Simulation summary

## Hf1 Mg1 Pd1 Pt1 (#216)
r2SCAN results
N(E_F) with SOC: 0.50 per eV per atom